Formula  Case  Functional  Remark  ICOHP(Cl-Si), mean for added Cl bonded to 1 Si [eV]  Mean BO(Cl–Si) by ICOBI, added Cl bonded to 1 Si
H-passivated Si(111) (one H per top Si atom) in which 7.8 H/nm² have been swapped for Cl  in-plane supercell area: 1.15 nm2  r²SCAN+rVV10  from a provisional projection  -7.13  0.91
α-quartz SiO$_2$(0001), 9.7 geminal silanols/nm², after 3.5 OH/nm² were exchanged for Cl  in-plane supercell area: 1.44 nm2  r²SCAN+rVV10  from a provisional projection  -8.14  0.89